Calculated properties

AuPd2InSn2 (space group P-3m1), (11-20) surface, 4.6 Å film / r²SCAN+SOC (remark: doubtful: it includes the strain energy of another functional's geometry) / surface energy per unit area: 0.70 J m⁻²
Ba2Li2HfS5 (space group C2/m) / DFT-HSE06 / computed energy gap: 1.92 eV